Si impurity replacing Zr at the 180° DW on (010) in the polar o-phase (Pca2_1) of ZrO₂, opposite tetragonal-mode signs in the two domains, no polar-layer offset (locally Pbca), q = 0, defect at nonpolar parent coordinates (0, 0, 0), 54 Å² of DW per defect
functional: r2SCAN+rVV10
remark: not checked against measurements
binding energy to the wall (positive if they attract): 0.012 eV
size of its energy difference between the two domains: 0.001 eV

O vacancy at the 180° domain wall on (100) in tetragonal PbTiO₃, epitaxially strained to SrTiO₃ (a and b fixed), charge state q = +2, defect at fractional coordinates (0.5, 0.5, 0) of the non-polar parent cell, one defect per 65 Å² of wall
functional: PBEsol on r2SCAN+rVV10 geometries
remark: not checked against measurements; the defect partly reverses its neighbours; uncorrected for its images' field, which can attract the wall
binding energy to the wall (positive if they attract): 0.222 eV
size of its energy difference between the two domains: 0.002 eV